Computed values

crystal; system; theory; remark; net growth per cycle of molybdenum at a deposition temperature of 100 °C [atoms/nm²]
thermal ALD of molybdenum on Mo(110) with Cp2MoH2 as the precursor, O2 as the first reactant gas and H2 as the second; doses: 10 Pa for 2 s then 100 Pa for 10 s then 100 Pa for 10 s, with 5 s purges; a mean-field microkinetic model on rev-vdW-DF2 (worse than guessing on published processes); "this model missed its lab check; the model has no sink for the precursor's carbon, so any that stays limits growth; saturation is unsure, as dense layers rebuild the surface; no growth of Mo, with solid MoO2 favoured; that may be false, as this functional puts deposition too far uphill"; 0.00